First-principles data

Crystal	Space group	Functional	Result
Ba(NH2)2	C2/m	r2SCAN meta-GGA	high-frequency dielectric constant ε_∞ (r2SCAN) 2.88
CrOs3	#194	r2SCAN meta-GGA	shear modulus μ 224 GPa; Young's modulus of elasticity 563 GPa